DFT results

We ran r2SCAN+rVV10 on the ligand transfer F* + SiI(CH3)3 → I* + SiF(CH3)3, which hands I to a top Li atom (originally bonded to 5 F) on (100) LiF surface (surface unit cell of 1.18 nm²) (remark: the product has a lower form) and found that its new iodine–lithium bond length in the product is 2.71 Å.